Calculated properties

At the RPBE ΔSCF on r2SCAN+rVV10 geometries level, a surface Ti atom (bonded to 5 N, and to Co of the adsorbate; level with the adsorbate-free surface's top heavy atom) beside the adsorbed product of the step CCTBA → CO* + C11H10Co2O5* (CCTBA dissociates at its Co-C bond) on bare TiN(100) (coverage 0.86 per nm²) (remark: its lab check passed, but had no case like this; the product may have lower forms) shows a core-level Ti 2p3/2 binding-energy shift (relative to the substrate's own line) of 0.22 eV.
According to PBEsol ΔSCF on r2SCAN+rVV10 geometries, a Ti atom (in C9H24N3Ti; bonded to 3 N, and to 2 Si and Ti of the surface) of reacted Ti(NEtMe)4 (split into C9H24N3Ti (on Si and Ti) and C3H8N (on Ti)) on pristine C54 TiSi2(001) (at a coverage of 0.64/nm²) (remark: its lab check passed, but had no case like this; the thin slab distorts; the surface is metastable, as it has a lower form; other products may be lower; less sure for a transition metal in a compound) has a core-level Ti 2p3/2 binding-energy shift (relative to the substrate's own line) of 1.32 eV.
According to r2SCAN ΔSCF on r2SCAN+rVV10 geometries, a Ti atom (in C4H13N2OTi; bonded to O and 2 N, and to O of the surface) of the adsorbed product of the step O-Ti(NMe2)3* + OH → O-Ti(NMe2)2(OH)* + NMe2 (earlier: Ti(NMe2)4 binds at O-H and loses NMe2 as HNMe2) on hydroxylated anatase TiO2(001), with 4.7 terminal OH per nm² (coverage 0.78 per nm²) (remark: not checked against measurements; the real surface's full reconstruction is left out; the product may have lower forms; less sure for a transition metal in a compound) has a core-level Ti 2p3/2 binding-energy shift (relative to Ti bonded to 4 N in gaseous Ti(NMe2)4) of 0.89 eV, an initial-state part of the Ti 2p3/2 shift (relative to Ti bonded to 4 N in gaseous Ti(NMe2)4) of 1.45 eV and a final-state (screening) part of the Ti 2p3/2 shift (relative to Ti bonded to 4 N in gaseous Ti(NMe2)4) of -0.56 eV.